Cd₂HgS₃ (space group Imm2), -2.25% biaxial strain in the (001) plane | DFT (PBEsol) | E_strained − E_unstrained 3.819 meV atom⁻¹ | ⟨σ∥⟩ (tension positive) -1.104 GPa
YAgSTe (space group Pmm2), +1% biaxial strain in the (001) plane | GLLB-SC | calculated lowest direct bandgap 1.463 eV
InGa2P3 (space group Cmc21) | DFT (PBEsol) | E_form -0.33 eV/atom
C40 chromium disilicide | GW (G₀W₀@PBE) | calculated E_gap 0.46 eV [observed: band gap = 0.35 eV (C40, thermal gap, resistivity and Hall effect)]